## NaCNS (space group Pbcm, no. 57)
HSE06@PBE results
calculated electronic band gap: 5.38 eV

## HfV3Pb2C2 (space group P3m1)
PBEsol results
calculated electronic band gap: 0.00 eV

## PdTe2 (space group Pa-3)
r²SCAN results
calculated electronic band gap: 0.00 eV
measured: PdTe2 (C6, P-3m1): band gap = 0 eV (a metal, no gap)

## LaY$_2$Co$_4$Ga$_2$ (space group C2/m, no. 12)
WC results
calculated electronic band gap: 0.00 eV